Computed values

hybrid DFT (HSE06) predicts that La(Hf)–Si(Hf) in baddeleyite-type HfO₂ (remark: the host may rearrange around La_Hf–Si_Hf(+2)) has a metastable (2+/+) CTL above the VBM of 0.35 eV and a metastable (2+/+) CTL below the CBM of 5.34 eV.